Crystal	Case	Theory	Remark	Barrier to diffuse 10 Å from its lowest-energy site [eV]
a-SiOC with 9% C and no H, with a single Ge interstitial	charge 0, mean over cells	DFT-r2SCAN	not checked against measurements; the glass is a bond-switching model	3.19
single interstitial Y atom in a-LaAlO3	charge +3, mean over cells	HSE06 on r2SCAN geometries	not checked against measurements; a learned potential made the glass	3.52